Calculated properties

Q: What does r2SCAN+rVV10 with HSE06 band edges give for Cc Cu2SiSe3(010) on Ia-3 Gd2O3(110) (remark: 4f levels left out)?
A: The barrier height for holes going from Cu₂SiSe₃ to Gd₂O₃ is 3.14 eV and the barrier height for electrons going from Gd₂O₃ to Cu₂SiSe₃ is -0.84 eV.

Task: estimate the r2SCAN meta-GGA result for NbRh₃/Cd₂SeTe(001).
Answer: interfacial energy σ 0.56 J m⁻²

Task: estimate the r2SCAN+rVV10 result for NbTe₂(201̄) grown on hexagonal ZnS(101̄0) [4H polytype].
Answer: shortest film–substrate distance 2.77 Å and interfacial dipole energy -0.51 eV

Task: estimate the HSE06 with spin–orbit coupling result for the CdSSe (Se fraction 0.1875)/Cd₀.₅Mg₀.₅S₀.₉₃₇₅Te₀.₀₆₂₅ heterojunction, (001) orientation, at the in-plane lattice constant of CdS.
Answer: barrier height for electrons going from CdS₀.₈₁₂₅Se₀.₁₈₇₅ to Cd₀.₅Mg₀.₅S₀.₉₃₇₅Te₀.₀₆₂₅ 0.613 eV, barrier height for holes going from CdS₀.₈₁₂₅Se₀.₁₈₇₅ to Cd₀.₅Mg₀.₅S₀.₉₃₇₅Te₀.₀₆₂₅ 0.105 eV, calculated band gap of CdS₀.₈₁₂₅Se₀.₁₈₇₅ 1.898 eV and calculated band gap of Cd₀.₅Mg₀.₅S₀.₉₃₇₅Te₀.₀₆₂₅ 2.616 eV

Q: What does r2SCAN+rVV10 give for Fm-3m Co2MnGe(111) on R-3m RbErS2(0001) (remark: this method failed a lab check: work of separation)?
A: The interface separation energy is 0.46 J m⁻².

Q: What does r2SCAN with HSE06 band edges give for a film of largely disordered Mg on amorphous ZrO₂, with 4.5 O/nm² at the interface (remark: a learned potential made the glass; doubtful)?
A: The ΦBp is 4.464 eV.

Q: What does r2SCAN+rVV10 with HSE06 band edges give for monolayer phosphorene in contact with Ni(111) (remark: this method failed a lab check: a barrier's change between two contacts, against spectra)?
A: The ΦBn is 0.551 eV and the ΦBp is 0.966 eV.

Task: estimate the r2SCAN+rVV10 with HSE06 band edges result for Y₂O₃(110) deposited on SiC(110) [F4̄3m].
Answer: barrier height for holes going from Y₂O₃ to SiC -2.16 eV and barrier height for electrons going from SiC to Y₂O₃ 1.30 eV

Q: What does r2SCAN meta-GGA give for Sc₅Si₃/Si(111), with Mg segregation?
A: The interfacial energy σ is 0.52 J m⁻².

Task: estimate the r2SCAN with HSE06 band edges result for a film of Cd₃Bi on amorphous HfO₂ (remark: a learned potential made the glass; doubtful).
Answer: ΦBp 3.923 eV

Q: What does HSE06 with spin–orbit coupling give for the Al₀.₁₈₇₅Ga₀.₈₁₂₅As₀.₂₅P₀.₇₅/GaAsP (P fraction 0.6875) heterojunction, (110) orientation, at the in-plane lattice constant of GaAs₀.₃₇₅P₀.₆₂₅?
A: The barrier height for electrons going from Al₀.₁₈₇₅Ga₀.₈₁₂₅As₀.₂₅P₀.₇₅ to GaAs₀.₃₁₂₅P₀.₆₈₇₅ is 0.110 eV, the barrier height for holes going from Al₀.₁₈₇₅Ga₀.₈₁₂₅As₀.₂₅P₀.₇₅ to GaAs₀.₃₁₂₅P₀.₆₈₇₅ is -0.145 eV, the calculated band gap of Al₀.₁₈₇₅Ga₀.₈₁₂₅As₀.₂₅P₀.₇₅ is 2.103 eV and the calculated band gap of GaAs₀.₃₁₂₅P₀.₆₈₇₅ is 2.068 eV.

Q: What does r2SCAN+rVV10 with HSE06 band edges give for WB₂(0001)/CaGeN₂(101) (remark: this method failed a lab check: a barrier's change between two metals on one substrate)?
A: The ΦBn is 1.79 eV and the ΦBp is 2.22 eV.

Q: What does r2SCAN with hybrid band edges give for the amorphous Ga₀.₆Hf₀.₄O₁.₇/4H-SiC insulator-semiconductor interface (remark: a learned potential made the glass; this method failed a lab check: barrier for electrons)?
A: The barrier height for electrons going from 4H-SiC to Ga₀.₆Hf₀.₄O₁.₇ is -0.116 eV.

Q: What does r2SCAN meta-GGA give for Pd₂Si/GaN(101̄0)?
A: The interfacial energy σ is 1.82 J m⁻².

Task: estimate the r2SCAN with HSE06 band edges result for LaIr₂/Si(110) (remark: this method failed its lab check).
Answer: ΦBn 0.46 eV and ΦBp 0.66 eV

Task: estimate the r2SCAN+rVV10 result for ScAl₃N₄(010) [wurtzite (11-20)] grown on MgAl₂Se₄(0001).
Answer: interface separation energy 0.31 J m⁻², shortest film–substrate distance 2.99 Å and interfacial dipole energy 0.11 eV

Q: What does r2SCAN meta-GGA give for HfNi2Ga on AlN(000-1)?
A: The interfacial energy σ is 1.68 J m⁻².

Q: What does r2SCAN+rVV10 with HSE06 band edges give for Ta(110) on NaF(001) (rock salt structure)?
A: The ΦBn is 2.15 eV.

Task: estimate the HSE06 with spin–orbit coupling result for the GaAsSb (Sb fraction 0.8125)/GaAsSb (Sb fraction 0.5) heterojunction, (001) orientation, at the in-plane lattice constant of InP.
Answer: barrier height for electrons going from GaAs₀.₁₈₇₅Sb₀.₈₁₂₅ to GaAs₀.₅Sb₀.₅ -0.189 eV, barrier height for holes going from GaAs₀.₁₈₇₅Sb₀.₈₁₂₅ to GaAs₀.₅Sb₀.₅ 0.300 eV, calculated band gap of GaAs₀.₁₈₇₅Sb₀.₈₁₂₅ 0.630 eV and calculated band gap of GaAs₀.₅Sb₀.₅ 0.741 eV

Q: What does r2SCAN+rVV10 with HSE06 band edges give for GaSb(110) deposited on ZnTe(110)?
A: The barrier height for holes going from GaSb to ZnTe is 0.79 eV.
Experiment gives the interface of GaSb with ZnTe a valence band offset of 0.34 eV (in size, crystalline ZnTe on GaSb(110), photoemission).

Q: What does r2SCAN meta-GGA give for a film of MgNb on amorphous Al₂O₃ (remark: a learned potential made the glass; this method failed a lab check: effective work function on HfO₂)?
A: The EWF is 3.359 eV.

Task: estimate the r2SCAN meta-GGA result for Be3Mo on amorphous ZrO2 (remark: a learned potential made the glass).
Answer: workfunction of the detached gate metal 4.077 eV and unrelaxed work of separation 3.250 J m⁻²

Q: What does r2SCAN+rVV10 with HSE06 band edges give for Ga₄GeO₈(001) deposited on Cu₂ZnGeTe₄(100)?
A: The barrier height for holes going from Ga₄GeO₈ to Cu₂ZnGeTe₄ is -3.81 eV and the barrier height for electrons going from Cu₂ZnGeTe₄ to Ga₄GeO₈ is 0.05 eV.

Q: What does r2SCAN+rVV10 give for the molybdenum disilicide-structured WSi₂(101)–TiN(001) interface?
A: The work of interfacial separation per unit area is 1.89 J m⁻², the work of adhesion (capped at twice the metal surface energy) is 1.89 J m⁻², the wetting angle θ is 87 deg and the vertical distance across the interface is 1.93 Å.

Task: estimate the r2SCAN+rVV10 with dielectric-dependent hybrid r2SCAN band edges result for Si₃Ge(112) [diamond structure (110)] deposited on AlGaAs₂(100) [zincblende (110)], fit 2 (remark: not checked against measurements).
Answer: barrier height for holes going from Si₃Ge to AlGaAs₂ 0.51 eV and barrier height for electrons going from AlGaAs₂ to Si₃Ge -0.55 eV

Q: What does r2SCAN+rVV10 give for ZnSnP₂(110) grown on Ge(110)?
A: The interface separation work (W_sep) is 2.19 J m⁻², the shortest cross-interface distance d_min is 2.35 Å and the dipole at the interface is -0.01 eV.

Q: What does r2SCAN meta-GGA give for selenium replacing silicon at the interface between WSi₂(110) and Si(111) (1.95×10¹⁴ cm⁻²) (remark: a lone dopant may differ; an idealized interface; this method failed its lab check)?
A: The n-type Schottky barrier ΦBn is 0.26 eV and the barrier height for hole injection from the contact is 0.52 eV.

Q: What does r2SCAN meta-GGA give for V₂Ga₅/Ge(111)?
A: The interfacial energy σ is 1.05 J m⁻².

Task: estimate the r2SCAN+rVV10 result for InPO₄(010) grown on CaO(100).
Answer: interface separation energy 0.53 J m⁻², shortest film–substrate distance 2.34 Å and interfacial dipole energy 0.88 eV

Task: estimate the r2SCAN meta-GGA result for the amorphous Ta₀.₇Y₀.₃O₂.₂/4H-SiC insulator-semiconductor interface (remark: a learned potential made the glass).
Answer: density of the dielectric 6.645 g/cm3 and insulator's high-frequency relative permittivity ε∞ 3.810

Task: estimate the r2SCAN meta-GGA result for Sn on ZnTe(110).
Answer: interfacial energy σ 0.46 J m⁻²

Task: estimate the HSE06 with spin–orbit coupling result for the Zn₀.₈₁₂₅Cd₀.₁₈₇₅Se₀.₃₁₂₅Te₀.₆₈₇₅/CdSTe (Te fraction 0.5625) heterojunction, (001) orientation, at the in-plane lattice constant of GaSb.
Answer: barrier height for electrons going from Zn₀.₈₁₂₅Cd₀.₁₈₇₅Se₀.₃₁₂₅Te₀.₆₈₇₅ to CdS₀.₄₃₇₅Te₀.₅₆₂₅ -0.505 eV, barrier height for holes going from Zn₀.₈₁₂₅Cd₀.₁₈₇₅Se₀.₃₁₂₅Te₀.₆₈₇₅ to CdS₀.₄₃₇₅Te₀.₅₆₂₅ 0.151 eV, calculated band gap of Zn₀.₈₁₂₅Cd₀.₁₈₇₅Se₀.₃₁₂₅Te₀.₆₈₇₅ 1.571 eV and calculated band gap of CdS₀.₄₃₇₅Te₀.₅₆₂₅ 1.217 eV